Simulation summary

Zn at a substitutional site complexed with Ga at a substitutional site in diamond cubic Si (charge 0, spin 1/2, about Cs symmetry, nucleus: Si with 1 Zn at 2.32 Å and 3 Si at 2.33 to 2.36 Å, 4.06 Å from the atom with the most spin) was studied in DD-PBE0 on HSE06 geometries (remark: probably depends on the cell's size; rough, as it's sensitive to the k-mesh; the isotropic part lacks core polarization), where its isotropic ²⁹Si hyperfine parameter A_iso equals 9.73 MHz and its anisotropic ²⁹Si hyperfine constant b (A∥ = a + 2b) equals -1.36 MHz.